Computed values

gaseous SnCl3(NHtBu) (name: (tert-butylamido)trichlorotin) was studied in ωB97M-V//ωB97X-D3(BJ) (remark: the ion is at best metastable), where its cation relaxation energy (E_relaxed − E_neutral geometry) equals -0.70 eV.
gaseous Hf(SMe)4 (name: tetrakis(methanethiolato)hafnium) was studied in ωB97M-V//ωB97X-D3(BJ), where its cation relaxation energy (E_relaxed − E_neutral geometry) equals -0.63 eV and its anion energy change on optimisation from the neutral molecule's geometry equals -0.55 eV.
Within ωB97M-V//ωB97X-D3(BJ), gaseous InO2 (name: indium dioxide) (remark: a ground state's spin is unsure; spin-contaminated) is found to have a cation relaxation energy (E_relaxed − E_neutral geometry) of -0.21 eV.
Within ωB97M-V//ωB97X-D3(BJ), gaseous RuOCl3 (name: trichlorooxoruthenium) is found to have a cation relaxation energy (E_relaxed − E_neutral geometry) of -0.23 eV and an anion energy change on optimisation from the neutral molecule's geometry of -0.41 eV.
Within ωB97M-V//ωB97X-D3(BJ), gaseous SiCl3(OSiMe3) (name: trichloro(trimethylsiloxy)silane) is found to have a cation relaxation energy (E_relaxed − E_neutral geometry) of -0.95 eV.
gaseous YBr2(NH2) (name: amidodibromoyttrium) was studied in ωB97M-V//ωB97X-D3(BJ), where its cation relaxation energy (E_relaxed − E_neutral geometry) equals -0.81 eV and its anion energy change on optimisation from the neutral molecule's geometry equals -0.11 eV.
Within ωB97M-V//ωB97X-D3(BJ), gaseous ZnMe2 (name: dimethylzinc) is found to have a cation relaxation energy (E_relaxed − E_neutral geometry) of -0.41 eV.
gaseous RuBr2(CO)3 (name: dibromotricarbonylruthenium) was studied in ωB97M-V//ωB97X-D3(BJ), where its cation relaxation energy (E_relaxed − E_neutral geometry) equals -0.58 eV and its anion energy change on optimisation from the neutral molecule's geometry equals -0.41 eV.
gaseous VO(OiPr)2 (name: diisopropoxooxovanadium) was studied in ωB97M-V//ωB97X-D3(BJ), where its cation relaxation energy (E_relaxed − E_neutral geometry) equals -0.40 eV and its anion energy change on optimisation from the neutral molecule's geometry equals -0.40 eV.
gaseous Ni(EtCp)F (name: (ethylcyclopentadienyl)fluoronickel) was studied in ωB97M-V//ωB97X-D3(BJ) (remark: spin-contaminated), where its cation relaxation energy (E_relaxed − E_neutral geometry) equals -0.26 eV.
Within ωB97M-V//ωB97X-D3(BJ), gaseous CClBr (name: bromochloromethylene) is found to have a cation relaxation energy (E_relaxed − E_neutral geometry) of -0.83 eV and an anion energy change on optimisation from the neutral molecule's geometry of -0.34 eV.
gaseous Mo(NtBu)(NMe2) (name: (tert-butylimido)(dimethylamido)molybdenum) was studied in ωB97M-V//ωB97X-D3(BJ) (remark: a ground state's spin is unsure), where its cation relaxation energy (E_relaxed − E_neutral geometry) equals -0.70 eV.
Within ωB97M-V//ωB97X-D3(BJ), gaseous MeOCH2CH2OMe (name: 1,2-dimethoxyethane) is found to have a cation relaxation energy (E_relaxed − E_neutral geometry) of -0.96 eV.
gaseous NiI(NH2) (name: amidoiodonickel) was studied in ωB97M-V//ωB97X-D3(BJ) (remark: a ground state's spin is unsure), where its positive-ion energy change on relaxing from the neutral's geometry (ion undergoes rearrangement) equals -0.27 eV.
gaseous NiCl(NH2) (name: amidochloronickel) was studied in ωB97M-V//ωB97X-D3(BJ) (remark: a ground state's spin is unsure; spin-contaminated), where its cation relaxation energy (E_relaxed − E_neutral geometry) equals -0.22 eV.
gaseous NiPr2 (name: diisopropylaminyl radical) was studied in ωB97M-V//ωB97X-D3(BJ), where its positive-ion energy change on relaxing from the neutral's geometry (ion undergoes rearrangement) equals -3.64 eV and its anion energy change on optimisation from the neutral molecule's geometry equals -0.17 eV.